formula & symmetry & case & method & remark & result \\
\hline
intermetallic La₂Ag₂Al & Immm, orthorhombic & constrained to the Ca₂Ag₂Al lattice & PBEsol+SOC & - & D(E) averaged from about 0.2 eV below to about 0.2 eV above E_F 1.015 states/eV per atom \\
barium iridium boride BaIr₃B₂ & P6/mmm, hexagonal & - & DFT (PBEsol) & without LO-TO splitting & top zone-centre optical mode 631 cm-1 \\